{"formula": "TaSnSe4", "sg": "P2/m", "case": "two-dimensional (2D) nanosheet, 2 layers", "xc": "PBE+D3(BJ)", "work function φ [eV]": 5.29}
{"formula": "Al2InGaO6", "sg": "P-3m1", "case": "(10-10) surface, 10.9 Å film", "xc": "DFT (LDA)", "electron affinity [eV]": 4.47}